Within rev-vdW-DF2, the reaction Rh(MeCp)(chd)* → Rh(chd)* + (MeCp)* on Rh(111) precovered with 7.6 CO per nm² (1.57 nm² cell, chd: 1,3-cyclohexadiene) (remark: this method missed its lab check on clean surfaces' barriers; the clean surface's value is doubtful; the saddle is mainly another motion than the bond's breaking) is found to have an E$_{TS}$(covered) − E$_{TS}$(clean), both relative to the gas phase of -0.71 eV.